| Formula | Space group | Case | Method | Remark | Result |
|---|---|---|---|---|---|
| magnesium- and niobium-codoped wurtzite GaN, with 4.17% and 2.08% of cation sites occupied, respectively | - | zero stress, one Ga45Mg2NbN48 special quasirandom structure (SQS) | HSE06 | this method missed its lab check | calculated band gap (counting any defect levels) 3.18 eV |
| monoclinic HfO2 | P21/c | Ru on Hf's site, charge -3, spin 1/2, about C1 symmetry, nucleus: O with 3 Hf at 2.04 to 2.13 Å, 3.14 Å from the atom with the most spin | DD-PBE0 on HSE06 geometries | this charge is never the stable one; the sign means little, as η is near 1 | quadrupole coupling eQVzz/h of ¹⁷O 0.71 MHz |
| isolated neutral Nb–Pd atom pair | - | lowest potential curve found, separated-atom asymptote set to zero | scalar-relativistic LDA | not checked against measurements | interaction energy (1.3 Å apart) 41.06 eV; interaction energy (1.4 Å apart) 23.43 eV; interaction energy (1.5 Å apart) 12.42 eV; interaction energy (1.6 Å apart) 5.602 eV; interaction energy (1.8 Å apart) -1.088 eV; interaction energy (2 Å apart) -3.384 eV |
| the gas-phase reaction Co2(CO)8 → Co2(CO)7 + CO | - | - | RPBE//PBE0-D3(BJ) | not checked against measurements; a ground state's spin is unsure | reaction enthalpy at 298 K 111.0 kJ/mol |
| Me3SiNMe2/Mo(110) (clean surface) | - | adsorbed without dissociation, 0.89/nm² | rev-vdW-DF2 | the same calculation in r2SCAN+rVV10 missed its lab check; at best metastable, as a reacted form is lower in r2SCAN+rVV10 | adsorption energy (negative if bound) -1.11 eV |
| gaseous SbH2(vinyl) | - | name: dihydrido(vinyl)antimony | ωB97M-V//ωB97X-D3(BJ) | not checked against measurements | vertical ionization energy 9.29 eV; adiabatic ionization energy (the cation is rearranged) 7.48 eV |
| gas-phase reaction SnH3(tBu) → SnH4 + Me2C=CH2 | - | - | ωB97M-V//PBE0-D3(BJ) | not checked against measurements | reaction enthalpy at 298 K 79.8 kJ/mol; Gibbs energy of reaction at 298 K and 1 bar 35 kJ/mol; Gibbs energy of reaction at 500 K and 1 bar 4 kJ/mol; Gibbs energy of reaction at 700 K and 1 bar -26 kJ/mol |
| gallium nitride (GaN) | - | Ge_Ga–O_N pair, charge 0, Cs symmetry, local vibrational mode: the only one, in a phonon gap | r²SCAN | its lab check passed, but had no case like this | isotope shift of the harmonic wavenumber (¹⁸O in place of ¹⁶O at the defect's O) -3.2 cm-1 |
| dissociation of adsorbed SiClI2 into adsorbed SiI2 and an adsorbed Cl atom on Ni-terminated δ-Ni2Si(100) (axes b < a < c) | - | - | harmonic transition-state theory on RPBE//rev-vdW-DF2 | a bond is so stretched that an adsorbate may be little more than its pieces; the barrier may be far too high, as the path may not begin at the reactant's lowest pose | log10 of the forward rate constant in s⁻¹ (200 °C) 7.3; log10 of the forward rate constant in s⁻¹ (300 °C) 8.2; log10 of the forward rate constant in s⁻¹ (400 °C) 8.9; log10 of the backward rate constant in s⁻¹ (300 °C, per site at unit coverages) 8.2 |
| amorphous TiO2 with 4.1 OH/nm² | - | reaction [C4H9S]* + Hf(NMe2)4 → NMe2* + [C4H9S]Hf(NMe2)3 (Hf(NMe2)4 = tetrakis(dimethylamido)hafnium) at a full inhibitor layer of butanethiol (bound by BuSH + OH* → C4H9S* + H2O; 2.7 per nm²), less one molecule per cell,, at a gas pressure of 10 Pa, in a 1.46 nm² simulation cell | transition-state theory on r²SCAN+rVV10 | not checked against measurements; no saddle was found; one patch of a glass that a learned potential made; the adsorbed product is only the whole precursor, with a bridging ligand; the products lie above the transition state; with estimated vibrations | log10 of the net rate per site in s⁻¹, ignoring competing reactions (150 °C) 1.0; log10 of the net rate per site in s⁻¹, ignoring competing reactions (250 °C) 3.8; log10 of the net rate per site in s⁻¹, ignoring competing reactions (350 °C) 3.7 |
| tungsten disilicide (WSi2) | - | (210) surface, C11b structure, unreconstructed, vicinal to (110) | PBEsol | not checked against measurements | surface energy 2.76 J/m2 |
| Pca2_1 ZrO2:(Gd,Ga) with 3.12% Gd and 3.12% Ga on the cation sublattice and 1.56% charge-compensating V_O on the O sublattice | - | stress-free, single Zr30GdGaO63 special quasirandom structure, collective polarization reversal through the nonpolar tetragonal intermediate | r²SCAN+rVV10 | 4f levels left out | volume per cation site (at the transition state) 34.02 Å³; calculated band gap (at the transition state) 4.22 eV |
| rutile TiO2 with 2 Sc for Ti and 1 O vacancy in 8 formula units | - | lowest arrangement found, (101) film clamped to the lattice of SnO2, space group P1, the ideal rutile cell's axes | PBEsol | not checked against measurements; undoped rutile TiO2 comes out much too soft; includes local shifts around the defects | mean polar displacement of Ti along a 0.067 Å; mean polar displacement of Ti along b 0.065 Å; mean polar displacement of Ti along c 0.002 Å; ionic polarization from formal charges 8.1 μC/cm² |
| silicon (Si) | - | point defect Nb_i, M_tot = 2 μ_B at q = +1, M_tot = 1 μ_B at q = 0 | r²SCAN | such values missed their lab check | emission width at 0 K (electron capture at charge +1) 0.09 eV; emission width at 0 K (hole capture at charge 0) 0.09 eV |
| amorphous indium gallium zinc oxide with an atomic ratio of In:Ga:Zn = 1:3:6 | - | O atom (neighbours Zn at 1.83 Å (which has 3 O), Zn at 1.90 Å (4 O), Zn at 1.96 Å (4 O)), melt-quench model no. 1, without defects, 1 eV smearing, energy calibration from the experimental ZnO peak position | LAK with a full core hole on r²SCAN geometries | such values missed their lab check; a learned potential made the glass | onset of the O K-edge absorption (where the cross-section reaches 0.25 Mb) 531.50 eV; centroid of the O K-edge absorption (over 528 to 548 eV) 538.43 eV; peak energy of the O K-edge absorption (1st of 3 peaks) 533.1 eV; peak energy of the O K-edge absorption (2nd of 3 peaks) 537.2 eV; peak energy of the O K-edge absorption (3rd of 3 peaks) 544.0 eV |
| transition state of the gas-phase reaction RuO4 + Si(OH)(OSiH3)3 → RuO3(OSi(OSiH3)3)(OH) | - | singlet path; second reactant: a molecular model of a lone silanol; surface modeled: silica | ωB97X-D3(BJ) | - | H-O distance (breaking bond) 1.33 Å; H-O Mayer bond order (breaking bond) 0.29; Ru-O distance (forming bond) 2.21 Å; Ru-O Mayer bond order (forming bond) 0.49; H-O distance (forming bond) 1.11 Å; H-O Mayer bond order (forming bond) 0.64 |
| amorphous In-Zn-O with In:Zn = 1:3 | - | O atom (neighbours Zn at 1.99 Å (which has 4 O), Zn at 2.04 Å (5 O), Zn at 2.05 Å (5 O), In at 2.14 Å (5 O); 3.56 Å from the defect) at an O vacancy (charge 0; the missing O was bonded to 2 In and 2 Zn; nearest metals In at 1.7 Å, Zn at 2.3 Å, In at 2.5 Å, Zn at 2.6 Å and Zn at 3.1 Å) | r²SCAN | not checked against measurements; a learned potential made the glass; it may ionize in a larger cell; includes a lasting rearrangement of the glass; with the core hole its sign may differ | initial-state O 1s binding-energy shift (relative to its element's mean in the defect-free film) -0.01 eV; initial-state O 1s binding-energy shift (relative to the same atom without the defect) -0.45 eV |
| amorphous Ga-Zn-O with Ga:Zn = 5:1 | - | O atom (bonded to 2 Ga and 1 Zn at 1.83 to 1.99 Å) (the lower in coupling of 2 such), quenched, defect-free, sample ID 2 | r²SCAN | such values missed their lab check; a learned potential made the glass | quadrupole coupling C_Q of ¹⁷O 4.31 MHz; field-gradient asymmetry η 0.82 |
| t-phase HfO2 (P42/nmc) doped with 3.12% La (cation-site basis) and 1.56% F (anion-site basis) | - | zero stress, one Hf31LaO63F special quasirandom structure (SQS) | r²SCAN+rVV10 | the tetragonal cell is distorted, and is tetragonal only on average | density 10.377 g/cm³; effective polar phonon frequency 184 cm-1 |
| amorphous In-Zn oxide (In:Zn = 5:1) | - | 12 Zn atoms, defect-free, quenched sample 1 | r²SCAN | such values missed their lab check; a learned potential made the glass | mean size of the quadrupole coupling C_Q of ⁶⁷Zn (over all) 21.6 MHz; mean size of the quadrupole coupling C_Q of ⁶⁷Zn (over the 8 bonded to 4 O) 22.0 MHz; mean size of the quadrupole coupling C_Q of ⁶⁷Zn (over the 4 bonded to 5 O) 20.8 MHz |
| (101) face of alpha-cristobalite SiO2 with 2.4 O-bound trimethylsilyl groups and 2.4 OH groups per square nanometre | - | C atom (in C6H10; bonded to 3 H and C; one of 2 alike) of reacted 3-hexyne (turned into C7H13 (with CH3 from the slab, on Si)), coverage 0.61 × 10¹⁴ cm⁻² | PBEsol ΔSCF on r²SCAN+rVV10 geometries | not checked against measurements; one of several forms of this termination; other products may be lower | core-level C 1s binding-energy shift (relative to C bonded to 3 H and C in gaseous hexyne) -1.50 eV |
| nickel disilicide (NiSi2) | Fm-3m | freestanding 0.76 nm (110) film, number of atomic layers N = 4 | r²SCAN | this method missed its lab check on elements' work functions | work function 4.60 eV |
| clean Ru(0001) vs. amorphous HfO2 with 6.7 OH/nm² | - | initial uptake of HfCl4 with no inhibitor, 10 Pa precursor partial pressure | transition-state theory on rev-vdW-DF2//r²SCAN+rVV10 (no better than guessing on published processes) | this method missed its lab check on sticking probabilities; first steps on ideal surfaces, not a film's selectivity; one patch of a glass that a learned potential made; this approach missed its lab check on selectivity; uptake on HfO2 may be too high; uptake on Ru(0001) may be too high | log10 of the uptake rate on Ru(0001) over that on HfO2 (150 °C) 0.0; log10 of the uptake rate on Ru(0001) over that on HfO2 (250 °C) 0.0; log10 of the uptake rate on Ru(0001) over that on HfO2 (350 °C) 0.0 |
| gaseous WOCl2 | - | - | ωB97M-V//PBE0-D3(BJ) | a ground state's spin is unsure | energy of the broken-symmetry singlet relative to the triplet 3.5 kJ/mol |